compound & space group & system & functional & remark & result \\
\hline
Ge$_{2}$NbSi$_{2}$W & Amm2, no. 38 & - & DFT (PBE) & - & DOS within ~0.2 eV of E$_{F}$ 0.281 states/eV per atom \\
HfNi4As2 & P42/mnm & (001) surface, 3.8 Å film & r²SCAN+rVV10 & - & DOS within ~0.2 eV of E$_{F}$ 0.956 states/eV per atom \\
rhombohedral Sb & R-3m & (11-20) surface, 15.1 Å film & DFT (PBE) & doubtful & DOS within ~0.2 eV of E$_{F}$ 0.175 states/eV per atom \\
(010) Ge$_{3}$PbSi$_{2}$ surface & Imm2, no. 44 & 12.2 Å film & AM05 & - & DOS within ~0.2 eV of E$_{F}$ 0.200 states/eV per atom \\
(010) O$_{4}$TiW surface & Cmmm, no. 65 & 6.9 Å film & DFT (PBE) & - & DOS within ~0.2 eV of E$_{F}$ 0.793 states/eV per atom \\
(010) MnP-type platinum monosilicide surface & - & 7.2 Å film & DFT (PBEsol) & - & DOS within ~0.2 eV of E$_{F}$ 0.373 states/eV per atom \\
PdSn4 & Ccce & (110) surface, 5.6 Å film & WC & - & DOS within ~0.2 eV of E$_{F}$ 0.398 states/eV per atom \\
L10 NiPt & P4/mmm & (110) surface, 11.5 Å film & DFT (PBE) & - & DOS within ~0.2 eV of E$_{F}$ 1.509 states/eV per atom; spin polarization P close to the Fermi level -56.61 %; maximum local spin moment 0.814 μB \\
In$_{3}$NiPd & P3m1, no. 156 & - & DFT (PBEsol) & - & DOS within ~0.2 eV of E$_{F}$ 0.305 states/eV per atom \\
(10$\bar{1}$0) AlN$_{2}$Zr surface & P$\bar{3}$m1, no. 164 & 5.2 Å film & DFT (PBE) & - & DOS within ~0.2 eV of E$_{F}$ 0.503 states/eV per atom \\
α-Ti & P63/mmc & - & DFT (LDA) & - & DOS within ~0.2 eV of E$_{F}$ 1.082 states/eV per atom; mean carrier speed at the Fermi energy 2.702 10⁵ m/s \\
FeB (iron monoboride) & Pnma, no. 62 & (001) surface plane, 7.9 Å film & DFT (PBE) & - & DOS within ~0.2 eV of E$_{F}$ 0.633 states/eV per atom; spin polarization P close to the Fermi level -41.49 %; maximum local spin moment 1.840 μB \\